First-principles data

According to r2SCAN with HSE06 band edges, SiO2 with a Bi3Fe metal gate (remark: a learned potential made the glass; doubtful) has a hole injection barrier of 5.208 eV.

At the r2SCAN with HSE06 band edges level, Al2O3 with a crystalline Cr3Ir metal gate, interfacial oxygen 7 nm⁻² (remark: a learned potential made the glass; doubtful) shows a hole injection barrier of 3.03 eV.

According to r2SCAN with HSE06 band edges, ZrO2 with a crystalline W3MoN4 metal gate (remark: a learned potential made the glass; doubtful) has a hole injection barrier of 4.112 eV.

According to r2SCAN with HSE06 band edges, Al2O3 with a crystalline IrNb metal gate, interfacial oxygen 4.5 nm⁻² (remark: a learned potential made the glass; doubtful) has a hole injection barrier of 3.627 eV.

According to r2SCAN with hybrid band edges, Ca0.7Ti0.3O0.79N0.34 deposited on GaN (remark: a learned potential made the glass) has a VBO (barrier for holes from GaN into Ca0.7Ti0.3O0.79N0.34) of -0.084 eV.

At the r2SCAN with hybrid band edges level, amorphous Y0.9B0.1O1.5 on 4H-SiC (remark: a learned potential made the glass) shows a VBO (barrier for holes from 4H-SiC into Y0.9B0.1O1.5) of 2.483 eV.

At the r2SCAN with HSE06 band edges level, HfO2 with a Re metal gate (remark: a learned potential made the glass; doubtful) shows a hole injection barrier of 3.716 eV.

At the r2SCAN with HSE06 band edges level, crystalline W3TiN4 on amorphous HfO2 with 4.5 O/nm² between them (remark: a learned potential made the glass; doubtful) shows a hole injection barrier of 3.351 eV.